Calculated properties

Within r²SCAN+rVV10 shifted to the HSE06 gap, monoclinic Nb2RbPSe10 (Pc) is found to have a theoretical onset above band gap of 0.05 eV, an onset of direct absorption at 10 per μm of 2.88 eV, a direct absorption at 589 nm of 1.8 per μm and an efficiency of an ideal solar cell 0.5 μm thick by direct absorption of 23.6 %.
Cu2Co3Mn3O16 (Cm) was studied in r²SCAN+U, where its hole mass (at 3° from a) equals 7.9 m_e, its hole mass (at 3° from the normal to the ab plane) equals 9.3 m_e and its hole mass (along b) equals 13 m_e.
tetragonal Au2CaO4 (I41/a) was studied in DFT (r2SCAN), where its bulk over shear modulus equals 2.15, its longitudinal sound speed equals 4.51 km/s, its transverse sound speed equals 2.42 km/s, its mean sound speed equals 2.70 km/s, its Debye temperature equals 342 K and its minimum lattice thermal conductivity equals 0.94 W/(m K).
Within r²SCAN+U, Ruddlesden-Popper Fe3Sr4O10 is found to have an electrons per atom (filled shells, Fe 3d) of 5.6, a band centre from the Fermi level (filled shells, Fe 3d) of -6.11 eV, an electrons per atom (filled shells, O 2p) of 5.1 and a band centre from the Fermi level (filled shells, O 2p) of -2.60 eV.